DFT results

At the DFT-r2SCAN level, Hf0.5Zr0.5O2 in space group Pca2₁ (No. 29) (Hf16Zr16O64 SQS (one configuration), (101) film strained biaxially by -1%, collective polarization reversal with role reversal of polar and spacer layers) (remark: not checked against measurements) shows a transition-state energy for polarization switching, relative to the initial polar state of 42.2 meV per formula unit and a half of the polarisation reversal 2P_s along the c-axis of 54.2 μC/cm2.
At the DFT-PBEsol level, wurtzite AlN co-doped with Be (16.7% of cation sites) and Ge (16.7% of cation sites) (zero stress, single Al32Be8Ge8N48 SQS, lowest-energy unconstrained switching path found, 48 f.u. reversed) (remark: not checked against measurements) shows a transition-state energy for polarization switching, relative to the initial polar state of 87.6 meV per formula unit.
At the HSE06 on r2SCAN+rVV10 geometries level, wurtzite AlN with Mg on 12.5% of the cation sites and Zr on 12.5% of the cation sites, with the dopants confined to every second basal plane (stress-free, Al36Mg6Zr6N48 cell, uniform polarization reversal through the layered hexagonal structure) (remark: not checked against measurements) shows a transition-state energy for polarization switching, relative to the initial polar state of 146.7 meV per formula unit.
At the HSE06 on r2SCAN+rVV10 geometries level, polar orthorhombic (Pca21) ZrO2 with C on 1.56% of the anion sites and compensating vacancies on 1.56% of the O sites (stress-free, Zr32CO62 cell, uniform polarization reversal with oxygen crossing the cation planes, through Pbcm) (remark: not checked against measurements) shows a transition-state energy for polarization switching, relative to the initial polar state of 187.7 meV per formula unit.
At the r2SCAN+rVV10 level, wurtzite GaN co-doped with Mg (12.5% of cation sites) and Ge (12.5% of cation sites) (0 GPa, one Ga36Mg6Ge6N48 quasirandom supercell, spatially uniform +P to −P switching through P6_3/mmc) (remark: not checked against measurements) shows a transition-state energy for polarization switching, relative to the initial polar state of 414.3 meV per formula unit, a ΔE(reversed − initial), same dopant site occupancy of 0.0 meV per formula unit and a half of the polarisation reversal 2P_s along the c-axis of 132.6 μC/cm2.
At the DFT-r2SCAN level, wurtzite ZnO with Li on 4.17% of the cation sites and compensating vacancies on 2.08% of the O sites (zero stress, single Zn46Li2O47 SQS, lowest-energy unconstrained switching path found, 48 f.u. reversed) (remark: not checked against measurements) shows a transition-state energy for polarization switching, relative to the initial polar state of 52.8 meV per formula unit.
At the DFT (LDA) level, wurtzite GaN co-doped with Mg (6.25% of cation sites) and Mo (2.08% of cation sites) (0 GPa, one Ga44Mg3MoN48 quasirandom supercell, spatially uniform +P to −P switching through P6_3/mmc) (remark: not checked against measurements) shows a transition-state energy for polarization switching, relative to the initial polar state of 405.1 meV per formula unit, a ΔE(reversed − initial), same dopant site occupancy of -3.3 meV per formula unit and a half of the polarisation reversal 2P_s along the c-axis of 134.8 μC/cm2.
At the DFT-r2SCAN level, wurtzite AlN co-doped with Sr (12.5% of cation sites) and Sn (12.5% of cation sites) (zero stress, single Al36Sr6Sn6N48 SQS, lowest-energy unconstrained switching path found, 48 f.u. reversed) (remark: not checked against measurements) shows a transition-state energy for polarization switching, relative to the initial polar state of 64.2 meV per formula unit.
According to r2SCAN+rVV10, vacancy-compensated Gd-doped Pca2₁ HfO2, Gd on 12.5% of cation sites and vacancies on 3.12% of O sites ((111) film, -2% biaxial strain, one Hf28Gd4O62 SQS, lowest-barrier unconstrained switching path found, 32 f.u.) (remark: not checked against measurements) has a transition-state energy for polarization switching, relative to the initial polar state of 54.4 meV per formula unit.
At the HSE06 on r2SCAN+rVV10 geometries level, polar o-HfO2 co-doped on the cation sublattice with Y (12.5%) and Mo (6.25%) (σ = 0, one Hf26Y4Mo2O64 SQS supercell, coherent polarization reversal with polar/spacer layer exchange) (remark: not checked against measurements; may be too low, as this method's own top may lie elsewhere; another path to the same state is lower) shows a transition-state energy for polarization switching, relative to the initial polar state of 27.2 meV per formula unit.
At the DFT-PBEsol level, Pca2₁ ZrO2 with an uncompensated oxygen-vacancy concentration of 1.56% of the O sublattice (film normal (111), +2% biaxial strain, Zr32O63 supercell, collective polarization reversal through the tetragonal phase) (remark: not checked against measurements) shows a transition-state energy for polarization switching, relative to the initial polar state of 30.7 meV per formula unit, a ΔE(reversed − initial), same dopant site occupancy of 2.2 meV per formula unit and a half of the polarisation reversal 2P_s along the c-axis of 49.7 μC/cm2.
At the DFT-PBEsol level, vacancy-compensated Sr-doped Pca2₁ Hf0.5Zr0.5O2, Sr on 6.25% of cation sites and vacancies on 3.12% of O sites ((001) film, -2% biaxial strain, one Hf15Zr15Sr2O62 SQS, lowest-barrier unconstrained switching path found, 32 f.u.) (remark: not checked against measurements; the path passes a structure below both polar states) shows a transition-state energy for polarization switching, relative to the initial polar state of 12.4 meV per formula unit.
At the DFT-PBEsol level, wurtzite GaN co-doped with Be (8.33% of cation sites) and Si (8.33% of cation sites) (zero stress, single Ga40Be4Si4N48 SQS, lowest-energy unconstrained switching path found, 48 f.u. reversed) (remark: not checked against measurements) shows a transition-state energy for polarization switching, relative to the initial polar state of 99.7 meV per formula unit.
At the HSE06 on r2SCAN+rVV10 geometries level, vacancy-compensated Mg-doped Pca2₁ HfO2, Mg on 3.12% of cation sites and vacancies on 1.56% of O sites (Hf31MgO63 SQS (one configuration), (001) film strained biaxially by +2%, collective polarization reversal with role reversal of polar and spacer layers) (remark: not checked against measurements; the path passes a structure below both polar states) shows a transition-state energy for polarization switching, relative to the initial polar state of 14.6 meV per formula unit.
According to DFT-PBEsol, wurtzite AlN with Ca on 16.7% of the cation sites and Sn on 16.7% of the cation sites (stress-free, one quasi-random Al32Ca8Sn8N48 cell, lowest unconstrained path found for polarization reversal in 48 formula units) (remark: not checked against measurements) has a transition-state energy for polarization switching, relative to the initial polar state of 59.0 meV per formula unit.
At the DFT (LDA) level, polar orthorhombic (Pca21) HfO2 with Ag on 6.25% of the cation sites and compensating vacancies on 4.69% of the O sites (stress-free, one quasi-random Hf30Ag2O61 cell, uniform polarization reversal through the tetragonal structure) (remark: not checked against measurements; the tetragonal structure is no minimum here, so the path may pass by others) shows a transition-state energy for polarization switching, relative to the initial polar state of 26.4 meV per formula unit, a ΔE(reversed − initial), same dopant site occupancy of 12.4 meV per formula unit and a half of the polarisation reversal 2P_s along the c-axis of 42.0 μC/cm2.